Computed values

- P-site vacancy close to the Al₂O₃/InP(001) interface (In-terminated substrate), interface 1 (Al₂O₃ on the upper cation-terminated (001) face of InP), 2.0 Å into InP, bonded to 4 In: r2SCAN (remark: one site in one model; one charge is only metastable; includes a wider rearrangement of the stack; the same calculation in HSE06 missed its lab check) transition level above valence band of InP (+3/+1) -0.33 eV, transition level above valence band of InP (+2/+1) -0.90 eV
- the aqueous cleavage of the Si-N bond of Si(NH2)(OH)2-N(SiH3)2 (a cluster model of silicon nitride) by HF with H3O⁺, 3 further explicit waters, etchant at 1 mol/L, its parts already together, associative path: r²SCAN-D4/SMD//B3LYP-D4 (remark: this method missed its lab check) Gibbs energy of the reactant complex relative to the separated reactants (25 °C) -21.8 kJ/mol
- Cu(100) (clean surface), C atom (bonded to 3 H and C; one of 2 alike) of intact adsorbed Ru(EtCp)2, coverage = 0.99/nm2: PBEsol ΔSCF on r²SCAN+rVV10 geometries (remark: its lab check passed, but had no case like this; partly dissociated, with a bond stretched by over 18%) core-level C 1s binding energy (from the Fermi level, calibrated to one measured line) 285.09 eV
- hydrogen-passivated Si₀.₅Ge₀.₅(100)-2×1 surface (one H on each dimer atom), S atom (in F3S; bonded to 3 F, and to Ge of the surface) of reacted SF4 (split into F3S (on Ge) and F (on Si)), coverage = 0.82/nm2: HSE06 ΔSCF on r²SCAN+rVV10 geometries (remark: its lab check passed, but had no case like this; one random arrangement of the alloy; other products may be lower; less sure, as electrons probably drifted into a level that the hole pulls down) core-level S 2p3/2 binding energy (from the vacuum level of the adsorbate-free surface, calibrated to one measured line) 171.30 eV
- elementary step H₂* → 2 H* on the Si-terminated (101̄2) surface of TaSi₂ bearing 9.2 preadsorbed Cl per nm², slab area 1.53 × 10⁻¹⁴ cm² per cell: optB88-vdW//rev-vdW-DF2 (remark: the same calculation in rev-vdW-DF2 missed its lab check on clean surfaces' barriers; the surface itself rearranges; the layer rearranges into a lower form than its reference; the layer has a lower arrangement that the search missed; counts from the reactant's rearranged layer; the top may be too high, as its layer is in a higher form than the reactant's; may include a further rebuilding of the surface; the layer is metastable; getting through the layer probably has a higher barrier) activation barrier from the adsorbed reactant 0.57 eV
- zinc blende indium(III) phosphide (space group F4̄3m), Ge substitutional on P (Ge_P), charge 0, spin 1/2, about C1 symmetry, nucleus: P with 4 In at 2.55 to 2.58 Å, 4.13 Å from the atom with the most spin: DD-PBE0 on HSE06 geometries (remark: sensitive to the k-mesh) net spin on the atom (in its Voronoi cell) 0.041 electrons
- HCOOH* → HCOO* + H* on Ir(111) with 1.9 hfac ligands per nm² preadsorbed, 1.61 nm² cell, hfac: hexafluoroacetylacetonate: harmonic transition-state theory on optB88-vdW//rev-vdW-DF2 (remark: the same calculation in rev-vdW-DF2 missed its lab check on clean surfaces' barriers; any barrier to entering the layer is left out) log10 of the reaction probability per collision from the gas (300 °C, if the layer doesn't block it) -0.2
- polar orthorhombic (Pca21) Hf0.25Zr0.75O2 with Al on 6.25% of the cation sites and compensating vacancies on 1.56% of the O sites, stress-free, one quasi-random Zr23Hf7Al2O63 cell, uniform polarization reversal with oxygen crossing the cation planes, through Pbcm: PBEsol (remark: not checked against measurements) switching barrier 132.6 meV per formula unit, energy of the reversed state relative to the start, with the dopants left in place 11.8 meV per formula unit, spontaneous polarization (half the charge switched along c) 72.1 μC/cm²
- AlTi₂C (space group P6₃/mmc), In substitutional on Ti (In_Ti): PBEsol on r²SCAN geometries (remark: not checked against measurements) solution energy (against bulk In and bulk Ti) 3.36 eV
- hydroxylated monoclinic HfO₂ (1̄11) facet with 2.3 terminal OH and 2.3 μ-OH groups per nm², surface Hf atom (bonded to 6 O, and to N of the adsorbate; 1.5 Å below the adsorbate-free surface's top heavy atom; one of 2 alike) beside intact adsorbed W(NtBu)2(NMe2)2, coverage = 0.57/nm2: PBEsol ΔSCF on r²SCAN+rVV10 geometries (remark: its lab check passed, but had no case like this; its calibration, in a metal, may not carry over; at best metastable, as a reacted form is lower; less sure for a transition metal in a compound) core-level Hf 4f7/2 binding energy (from the vacuum level of the adsorbate-free surface, calibrated to one measured line) 20.91 eV
- amorphous Ta₂O₅ surface with OH at an areal density of 4.7 nm⁻², C atom (in C8H19N2Ta; bonded to 2 H, N and C; C-N 1.46 Å, C-C 1.52 Å) of the adsorbed product of the step O-H* + O-Ta(NtBu)(NEt2)2* → (O)2Ta(NtBu)(NEt2)* + HNEt2 (earlier: Ta(NtBu)(NEt2)3 binds at O-H and loses NEt2 as HNEt2), coverage = 0.79/nm2: PBEsol ΔSCF on r²SCAN+rVV10 geometries (remark: its lab check passed, but had no case like this; one small patch, and a learned potential made the glass; the surface is metastable, as it has a lower form; the product may have lower forms) core-level C 1s binding energy (from the vacuum level of the adsorbate-free surface, calibrated to one measured line) 290.02 eV
- the reaction SiH3Cl* → SiH3* + Cl* on Si-terminated MnP-type RhSi(011) (axes b < a < c) precovered with 4.4 CH2CHCH2 per nm², 1.58 nm² cell: harmonic transition-state theory on r²SCAN+rVV10//rev-vdW-DF2 (remark: the same calculation in rev-vdW-DF2 missed its lab check on clean surfaces' barriers; an adsorbed state may be short-lived; the layer rearranges into a higher form than its reference, and a lower one may exist; the path may rise further; only an estimate, as no saddle converged) log10 of the forward rate constant in s⁻¹ (200 °C) -2.1, log10 of the forward rate constant in s⁻¹ (300 °C) 0.3, log10 of the forward rate constant in s⁻¹ (400 °C) 1.9
- elementary step MoCl₄* → MoCl₃* + Cl* on C₂H₅-covered Mo(110) with 3.6 preadsorbed C₂H₅ per nm², slab area 1.12 × 10⁻¹⁴ cm² per cell: optB88-vdW//rev-vdW-DF2 (remark: the same calculation in rev-vdW-DF2 missed its lab check on clean surfaces' barriers; it may split as it lands; further bonds break past the saddle) activation barrier from the adsorbed reactant 0.11 eV
- niobium disilicide (NbSi₂) (space group P6₂22), suspended (101̄1)-oriented film, 0.43 nm in thickness,, 11 atomic planes thick, silicon outermost on each side, initially 0.67 Å from the silicon plane beneath: RPBE on rescaled r²SCAN geometries (remark: the relaxation wasn't fully converged; functionals differ widely on its moments) largest atomic magnetic moment 0.44 μB, lowest atomic magnetic moment (negative if opposed to the largest) -0.01 μB, net sum of the atomic magnetic moments (per 11-atom cell) 0.60 μB
- amorphous 3:1:1 indium-gallium-zinc oxide, In atom (bonded to 6 O; 2.56 Å from the defect) at interstitial H (charge +1; as a hydroxyl; nearest metals In at 2.4 Å, Zn at 2.6 Å, In at 2.6 Å, In at 2.9 Å and Ga at 3.0 Å): LAK on r²SCAN geometries (remark: such values missed their lab check, which had only other elements; a learned potential made the glass) quadrupole coupling C_Q of ¹¹⁵In 270 MHz
- Si₂₈B₂₄N₅₄C₈H₁₀ model of amorphous SiBCN with 8 at.% hydrogen, reaction Si-C + CH3OH → Si-OCH3 + H-C of one molecule with one Si-C bond, at the transition state for a single 1.93 Å bond selected for its low TS energy, attacked Si coordinated by 3 N and 1 C, leaving C by 2 B and 2 Si at 95°, 112° and 129° to that bond: r²SCAN+rVV10 (remark: the glass is a bond-switching model) imaginary wavenumber with the rest of the glass held still 146 cm-1, distance from the attacked Si to the leaving C 2.48 Å, distance from the attacked Si to the molecule's O 1.73 Å, distance from the molecule's O to the transferred H 1.01 Å, distance from the leaving C to the transferred H 1.80 Å
- beta-gallia, K substitutional on Ga (K_Ga), charge +1, spin 3/2, on the Ga site with 4 O at a mean 1.84 Å, about C1 symmetry, nucleus: O with 2 Ga at 1.86 to 1.88 Å and 1 K at 2.31 Å, 3.84 Å from the atom with the most spin: r²SCAN on HSE06 geometries (remark: a lower, rearranged state exists; in a test radical the isotropic part was over 25% off the all-electron value) isotropic ¹⁷O hyperfine coupling a -31.9 MHz, axial ¹⁷O hyperfine coupling b (A∥ = a + 2b) -34.3 MHz
- isolated magnesium adatom on Ru(0001) at full hydrogen coverage of the fcc hollows: r²SCAN+rVV10 distance to the nearest H atom (at the easiest hop's saddle) 1.86 Å, height above the clean surface's outermost atom (at the easiest hop's saddle) 1.19 Å, Bader charge (at the easiest hop's saddle) 1.22 e, magnitude of its Hirshfeld spin moment (at the easiest hop's saddle) 0.25 μB
- diamond cubic elemental silicon, interstitial Co (Coᵢ), charge 0, spin 1/2, about D3d symmetry, nucleus: Si with 4 Si at 2.36 to 2.37 Å, 3.52 Å from the atom with the most spin, mean of 2 alike: r²SCAN on HSE06 geometries (remark: not HSE06's ground state) net spin on the atom (in its Voronoi cell) 0.002 electrons
- hydroxylated bixbyite In₂O₃(111) (3.4 bridging OH nm⁻²), reaction O-H* + InMe2(dmp) → O-InMe(dmp)* + CH4 (first ligand exchange; dmp = 3-dimethylaminopropyl), slab model with a 1.78 nm² lateral cell: RPBE//r²SCAN+rVV10 (remark: r2SCAN+rVV10 missed its lab check on barriers; a higher saddle may lie on the way) activation barrier (from the adsorbed state) 0.64 eV, transition-state energy (relative to the separated reactants) 0.84 eV, reverse barrier (from the adsorbed products) 1.24 eV, overall barrier (largest rise from any state to a later one, desorption included) 0.84 eV
- wurtzite Zn0.67Mg0.33O with Na on 8.33% of the cation sites and compensating vacancies on 4.17% of the O sites, stress-free, one quasi-random Zn28Mg16Na4O46 cell, single domain: HSE06 (remark: not checked against measurements) piezoelectric constant e33 1.29 C/m², piezoelectric constant e31 -0.43 C/m², piezoelectric constant e15 -0.42 C/m², piezoelectric constant e31,f of a clamped film -1.09 C/m²
- regular Al–O bond near the Al₂O₃/GaN(0001) interface, 1.1 Å into the amorphous Al2O3 from interface 2, the N face, (000-1), of GaN against Al2O3, total charge 0, reaction: among the atoms of Al-O + HF, a step that breaks Al-O and O-H and forms Al-O and O-H: HSE06 (remark: one path at one site in one model; not checked against measurements) reaction energy (final less initial state) 0.38 eV
- amorphous In-Ga oxide (In:Ga = 2:1), O atom (bonded to 2 In and 1 Ga; 2.92 Å from the defect) at an O vacancy with one H 2.6 Å away (charge -1; as H on metal; the missing O was bonded to 3 In and 1 Ga; the metals nearest to the vacant site are In at 1.7 Å, Ga at 2.2 Å, In at 2.2 Å, Ga at 2.5 Å and Ga at 3.5 Å): HSE06 on r²SCAN geometries (remark: such values missed their lab check; a learned potential made the glass; metals trap two of the electrons, and in HSE06 such forms are almost never as stable as charge +1) quadrupole coupling C_Q of ¹⁷O 3.71 MHz
- TiB2 (space group P6/mmm), interstitial Ir: r2SCAN (remark: not checked against measurements; may not be converged with the cell's size; it pushes an atom of B off its site) solution energy (against bulk Ir) 10.09 eV
- Al₇BN₈ (space group Cm), Nb substitutional on Al (Nb_Al), ordered alloy, 4-fold N-coordinated 4b site, mean host bond length 1.90 Å, pure-element chemical potentials: r²SCAN with HSE06 band edges (remark: not checked against measurements) formation energy with Fermi level in mid gap 2.24 eV, most stable charge with Fermi level in mid gap 2 e
- amorphous sp²-BN, reaction B-N + HBr → B-Br + H-N of one molecule with one B-N bond, adsorbate-free starting structure, one typical 1.48 Å bond, first shell of the target B: 3 N, of the leaving N: 3 B at 105° and 108° to the bond: r²SCAN+rVV10 (remark: the glass is a bond-switching model) Bader charge of the attacked B 2.27 e, Bader charge of the leaving N -2.28 e
- a-SiO₂ with 4.1 surface OH sites per nm², band of the Si-O stretch of OH bonded to Si (mixed with the antisymmetric Si-O stretch of O bonded to two Si; the lower in wavenumber of 2 such; one mode per cell) at the reacting site after the step O-H* + O-Si(nPr)Cl2* → (O)2Si(nPr)Cl* + HCl (earlier: Si(nPr)Cl3 binds at O-H and loses Cl as HCl), computational cell 1.5 nm² in area: r²SCAN+rVV10 (remark: such values missed their lab check in r2SCAN+rVV10; one small patch, and a learned potential made the glass; the product may have lower forms) harmonic wavenumber 981 cm-1, harmonic wavenumber with D in place of H 962 cm-1
- bare Ni(111), ordered monolayer of the thiol C12H10S (R-SH → RS* + ½ H2, R = biphenyl-4-yl), 3.21 molecules per nm², 1 per cell: rev-vdW-DF2 (remark: not checked against measurements) reaction energy per molecule (from the uncoated surface and the gas, negative if favourable) -2.41 eV, reaction energy per area (from the uncoated surface and the gas, negative if favourable) -7.7 eV/nm², work function of the uncoated surface 5.36 eV
- the aqueous oxidation of the Si-H bond of Si(GeH3)3-H (a cluster model of SiGe) by ClO⁻, 3 further explicit waters, etchant at 1 mol/L, multistep oxidation: r²SCAN-D4/SMD//B3LYP-D4 (remark: this method missed its lab check; only the oxidant's O transfer was searched, and its Cl transfer may be much faster) Gibbs energy barrier at 25 °C (largest rise from the reactants or any minimum reached first) 50.8 kJ/mol, log10 of the Eyring rate per bond in s⁻¹ (25 °C, 1 mol/L of etchant) 3.9
- amorphous indium-zinc oxide (1:3 In:Zn), O atom (neighbours Zn at 2.02 Å (which has 4 O), Zn at 2.03 Å (4 O), In at 2.20 Å (5 O), In at 2.24 Å (6 O)), sample 6, generated by quenching, no defect introduced, smeared by 1 eV, energy axis anchored to the peak position measured for ZnO: r²SCAN with a full core hole (remark: such values missed their lab check; a learned potential made the glass) onset of the O K-edge absorption (where the cross-section reaches 0.25 Mb) 531.49 eV, centroid of the O K-edge absorption (over 528 to 548 eV) 538.30 eV, peak energy of the O K-edge absorption (1st of 4 peaks) 533.3 eV, peak energy of the O K-edge absorption (2nd of 4 peaks) 535.2 eV, peak energy of the O K-edge absorption (3rd of 4 peaks) 537.9 eV, peak energy of the O K-edge absorption (4th of 4 peaks) 544.8 eV
- bare hexagonal La2O3(0001), O atom (bonded to C; O-C 1.15 Å) of intact adsorbed Mo(CO)6, coverage 0.83 per nm²: HSE06 ΔSCF on r²SCAN+rVV10 geometries (remark: not checked against measurements; a bond of the surface opens; a little less sure, as it converged slowly) core-level O 1s binding-energy shift (relative to O bonded to C in gaseous hexacarbonylmolybdenum) -2.36 eV
- platinum dialuminide (PtAl₂) (space group Fm3̄m), Ta diffusing by the vacancy mechanism, substituting for Al, as a complex with a vacant Al site: PBEsol on r²SCAN geometries (remark: not checked against measurements) solute-vacancy binding energy (positive if they attract) 0.14 eV